Calculated properties

At the r2SCAN+D3(BJ)-ATM level, ZnCdSSe (Cm, #8) (at 1.5 GPa) shows a lowest optical phonon at the zone centre (negative if imaginary) of 36.97 cm⁻¹, a mean electronic relative permittivity of 5.866 and a long-wavelength refractive index (mean over directions) of 2.422.
According to HISS, TiMo2 (P4/nmm) has a density of states within about 0.2 eV of the Fermi level of 0.704 states/eV per atom.
At the LDA level, BaSrTa2N2S4 (I4mm, #107) (remark: doubtful: it includes the strain energy of another functional's geometry) shows a formation energy of -1.42 eV/atom.
According to PBEsol, AuLaO2 (R-3m, #166) has an elastic constant C33 of 207.5 GPa, an elastic constant C44 of 4.91 GPa and a Poisson's ratio (Hill average) of 0.412.